C atom occupying a grain-boundary interstice in hcp Ru, asymmetric 64° boundary, (8 -9 1 12)/(3 2 -5 -18), site ranked 55 of 106 by stability with a machine-learned interatomic potential (1 = most stable), 0.8 solute atoms/nm² | r2SCAN + Landauer transport (remark: this method missed its lab check on pure metals' clean boundaries) | increase in resistance-area product over the clean boundary 0.020 fΩ m² | area-normalized resistance 0.712 fΩ m² | 1 − T̄ for electrons incident from the (8 -9 1 12) grain (T̄ = mean transmission probability) 54.2 % | 1 − T̄ for electrons incident from the (3 2 -5 -18) grain (T̄ = mean transmission probability) 56.0 % | ballistic Landauer conductance per unit area 0.7748 ×10¹⁵ S/m²
zinc-blende SiGe in F-43m, Zn migration by the interstitial mechanism, an ordered alloy, path: the lowest for long-range travel, charge +2 | r²SCAN (remark: a rival form or path lies close; not checked against measurements) | lowest principal value of the elastic dipole difference, saddle point minus orientation-averaged ground state (positive = expansive) 0.9 eV | ΔP2 (ΔP1 ≤ ΔP2 ≤ ΔP3), principal values of the saddle-point elastic dipole minus the orientation-averaged ground-state dipole, positive = expansive 2.4 eV | largest principal value of the saddle-point elastic dipole tensor relative to the orientationally averaged ground-state dipole tensor (positive for lattice expansion) 2.4 eV
surface-bound AlH2Cl on aluminum-terminated Al3Ta(110) | rev-vdW-DF2 | adsorption-induced change in zero-point energy 0.07 eV | net charge of the adsorbed species by Bader analysis -0.94 e | adsorption-induced work function change at a coverage of one adsorbate per 1.4 nm² 0.45 eV | maximum harmonic vibrational wavenumber of the adsorbate 1309 cm-1
gaseous P2H4, name: diphosphane | binary-encounter-Bethe (BEB) theory on Hartree-Fock orbitals with an ωB97M-V threshold (remark: not checked against measurements) | total electron ionization cross section at 10 eV 0.0561 Å² | total electron ionization cross section at 12 eV 0.739 Å² | total electron ionization cross section at 15 eV 2.00 Å² | total electron ionization cross section at 20 eV 4.29 Å² | total electron ionization cross section at 30 eV 7.08 Å² | total electron ionization cross section at 50 eV 8.81 Å²
AlN(0001) with a mixed 3:1 NH2:NH3 termination, one group on every top Al atom, tetrakis(ethylmethylamido)hafnium adsorbed, surface cell area 1.00 nm², p = 10 Pa | transition-state theory on HSE06-D3(BJ)//r2SCAN+rVV10 (remark: not checked against measurements; crowded by its periodic images; the polar slab has an unscreened field) | base-10 logarithm of the equilibrium fractional coverage of the intact adsorbate at 250 °C, without reactions -6.8
the reaction SiH3SiHSiH3* → SiH3SiH* + SiH3* on Si-terminated ZrSi2(021) (axes c < a < b) | harmonic transition-state theory on r2SCAN+rVV10//rev-vdW-DF2 (remark: the same calculation in rev-vdW-DF2 missed its lab check on barriers; a bond is so stretched that an adsorbate may be little more than its pieces; an earlier saddle may be higher) | log10 of the reverse rate coefficient in s⁻¹ per surface site at 300 °C, for unit coverages of the reacting species 1.4
hydrogen interstitial (H_i) in a-In-Ga-Zn-O with In:Ga:Zn = 2:3:1, electron chemical potential at the CBM, ½H2 as the reservoir | HSE06 (relaxed in HSE06) (remark: a learned potential made the glass; the activation energy is too high, to judge by measurements) | standard deviation across samples of the minimum formation energy plus long-range diffusion barrier, charge +1 0.13 eV
one Ne atom on free-standing graphene with a divacancy | transition-state theory on RPBE-D3(0) on r2SCAN+rVV10 geometries (remark: not checked against measurements; rough, by a factor of ten or more; no tunnelling) | log10 of the number of permeation-barrier crossings per pore per second from feed gas at 1 bar and 25 °C -101.8 | log10 of the number of permeation-barrier crossings per pore per second from feed gas at 1 bar and 400 °C -41.8
the rock-salt ZrN(001) / hcp Ru(0001) junction, listed from the bottom up, matched at 3:5 surface cells, strained by up to 1.1%, each crystal's close-packed rows turned from the last one's by 14° | PBEsol + Landauer transport (remark: the same calculation in r2SCAN missed its lab check on sharp joins of pure metals; an idealized interface) | area-normalized resistance 2.02 fΩ m² | average reflection probability for electrons incident from the lower ZrN 65.8 % | average reflection probability R for electrons incident from the upper Ru side 78.6 % | ballistic Landauer conductance per unit area 0.3582 ×10¹⁵ S/m²
reaction Nb(O)H2(g) + e⁻ → Nb(O)H⁻(g) + H(g) | r2SCAN-D4//ωB97X-D3(BJ) (remark: not checked against measurements; a ground state's spin is unsure) | thermodynamic threshold (T = 0 K) 1.77 eV
the aqueous cleavage of the Si-N bond of Si(NH2)2F-NHSiH3 (a cluster model of silicon nitride) by HF2⁻, no further explicit waters, etchant at 1 mol/L, associative path | LC-ωPBE-D3(BJ)/SMD//B3LYP-D4 (remark: this method missed its lab check; with so few waters the separated reactants lie too high, so the etchant seems too reactive) | free energy of the pre-reaction complex with respect to the isolated reactants at 25 °C 17.6 kJ mol⁻¹ | relative Gibbs energy of TS1 (Si-F formation, 25 °C, separated reactants taken as zero) 41.2 kJ mol⁻¹ | free energy of intermediate 1 (adduct) at 25 °C with respect to the separated reactants 13.9 kJ mol⁻¹ | Gibbs free energy change from the isolated reactants to the second transition state (hydrogen transfer) at 25 °C 48.1 kJ mol⁻¹ | Gibbs free energy change from the separated reactants to the second intermediate, an adduct, at 25 °C 19.4 kJ mol⁻¹ | free energy at 25 °C of the third activated complex (cleavage of the Si-N bond) with the separated reactants taken as zero 41.3 kJ mol⁻¹
InGaZnO4 in the amorphous state, O atom (bonded to 2 In, 1 Ga and 1 Zn; 3.81 Å from the defect) at interstitial H (charge -1; as H on metal; nearest metals Zn at 1.6 Å, Ga at 1.8 Å, Ga at 2.7 Å, In at 3.1 Å and Ga at 3.3 Å) | HSE06 on r2SCAN geometries (remark: such values missed their lab check; a learned potential made the glass; usually not the lowest form at this charge) | C_Q(¹⁷O) -3.57 MHz
removal of SiH3O from gaseous SiH2(OSiH3) to leave SiH2 | ωB97M-V//ωB97X-D3(BJ) (remark: not checked against measurements) | D_0 4.32 eV
surface-bound AlCl on aluminum-terminated Al3Ti(110) | rev-vdW-DF2 (remark: this method missed its lab check) | adsorption energy (negative values indicate binding) -2.07 eV | formation energy E_f with respect to solid aluminum and gaseous HCl and H2 -1.68 eV
alpha-aluminium oxide, point defect P_O, total magnetic moment 0 μB for q = +3 and 1 μB for q = +2, metastable configuration at q = +2 | HISS (remark: it has rearranged away from the named sites; one charge is never the lowest (negative U); such values missed their lab check) | vertical PL energy, conduction band electron captured by the defect at q = +3 2.02 eV | vertical photoionization energy for electron emission from charge state +2 5.66 eV | photon energy of vertical emission on hole capture at charge +2, if radiative 3.79 eV | vertical absorption energy for exciting a valence band electron to the defect at charge +3 7.43 eV
otherwise H-covered Si(110), band of the Si-H stretch of SiH bonded to two Cl and Ge (one mode per cell) at the reacting site after the step SiH2Cl2(g) → SiHCl2* + H* (at two bonded surface atoms (bare Ge and bare Ge)), 1.3 nm² cell | GGA-PBEsol (remark: the product may have lower forms) | avg. bond length (stretching bonds) 1.492 Å
gaseous Rh(OH), name: hydroxorhodium | binary-encounter-Bethe (BEB) theory on Hartree-Fock orbitals with an ωB97M-V threshold (remark: not checked against measurements; Hartree-Fock's electronic state may differ from DFT's) | total electron ionization cross section at 70 eV 8.05 Å² | total electron ionization cross section at 100 eV 8.02 Å² | total electron ionization cross section at 200 eV 6.72 Å² | total electron ionization cross section at 500 eV 4.15 Å² | total electron ionization cross section at 1000 eV 2.57 Å²
Si-H-terminated α-cristobalite SiO2(101) (4.9 groups/nm²), MoOCl4 adsorbed, A = 1.63 nm² per cell | transition-state theory on r2SCAN+rVV10 (remark: not checked against measurements) | Arrhenius Ea for molecular desorption at 250 °C 0.39 eV | log10 of the prefactor of molecular desorption in s⁻¹ at 250 °C 16.7 | lg(k_des/s⁻¹), molecular desorption, T = 150 °C 12.0 | lg(k_des/s⁻¹), molecular desorption, T = 250 °C 12.9
Mo(110)-(2×1) with 0.5 ML of O in threefold hollow sites, N atom (in C9H17HfN2; bonded to 2 C and Hf) of reacted HfCp(NMe2)3 (split into C9H17HfN2 (on Mo and O) and C2H6N (on Mo)), θ = 0.89 nm⁻² | RPBE ΔSCF on r2SCAN+rVV10 geometries (remark: its lab check passed, but had no case like this; other products may be lower; the hole is probably overscreened in this small cell) | N 1s XPS peak position on a Fermi-referenced binding-energy scale calibrated with one measured line 397.96 eV
ZrRhSn in P-62m, relaxed using the r2SCAN functional | r2SCAN + Boltzmann transport with a constant mean free path (remark: not checked against measurements) | orbital MR (B ⊥ I, Bλ = 100 T nm, three-axis average) 0.73 % | orbital MR (B ⊥ I, Bλ = 1000 T nm, three-axis average) 31 % | longitudinal orbital magnetoresistance Δρ/ρ at Bℓ = 100 T nm, averaged over three axes 0.39 % | longitudinal orbital magnetoresistance Δρ/ρ at Bℓ = 1000 T nm, averaged over three axes 11 %
hydroxylated m-ZrO2(001) with 7.5 bridging OH groups per nm², reaction O-H* + AlMe2(OiPr) → O-AlMe(OiPr)* + CH4 (first ligand exchange), A = 1.07 nm² per surface cell | transition-state theory on ωB97M-V//r2SCAN+rVV10 (remark: r2SCAN+rVV10 missed its lab check on barriers) | log10 k_ads→TS (k in s⁻¹) at 100 °C 1.5 | log10 k_ads→TS (k in s⁻¹) at 200 °C 3.9 | log10 k_ads→TS (k in s⁻¹) at 300 °C 5.4 | log10 k_ads→TS (k in s⁻¹) at 400 °C 6.5
amorphous InZnO_x (In/Zn = 1/3), Zn atom (bonded to 5 O at 1.95 to 2.43 Å), quenched structure 2, no defects | r2SCAN with semicore states (remark: such values missed their lab check; a learned potential made the glass) | zinc-67 quadrupolar coupling C_Q 28.6 MHz
aqueous conversion of [Al(C2H5O7P2)(OH)(H2O)3]⁻ (octahedral, singlet, ligand bound by 2 phosphoryl O, protonated at alcohol O and phosphoryl O) to [Al(C2H6O7P2)(OH)2(H2O)2]⁻ (octahedral, singlet, ligand bound by 2 phosphoryl O, protonated at alcohol O and phosphoryl O ×2), balanced by liquid water; ligand, in any protonation state: 1-hydroxyethane-1,1-diphosphonate | r2SCAN-D4/SMD//B3LYP-D4 with no outer waters (remark: not checked against measurements) | ΔG⦵ at 25 °C 0.4 kJ mol⁻¹
amorphous InGaZnO_x (In/Ga/Zn molar ratio 10/1/1), O atom (bonded to 3 In; 3.54 Å from the defect) at an O vacancy (charge +2; the missing O was bonded to 4 In; nearest metals In at 2.3 Å, In at 2.4 Å, In at 2.4 Å, In at 2.8 Å and In at 3.4 Å) | r²SCAN (remark: such values missed their lab check; a learned potential made the glass; the sign means little, as η is near 1) | C_Q(¹⁷O) 2.50 MHz | EFG asymmetry parameter η 0.97